| crystal | case | theory | remark | segregation energy from a substitutional site in bulk MoSi2 (negative if bound) [eV] |
|---|---|---|---|---|
| C11b MoSi$_{2}$ with Si substituted on Mo sites at the (114)[1$\bar{1}$0] symmetric tilt grain boundary | Mo site at 1.3 Å from the GB plane, 1 antisite/0.81 nm² | r2SCAN | not checked against measurements; the antisite atom relaxes over 1 Å off that site | -2.12 |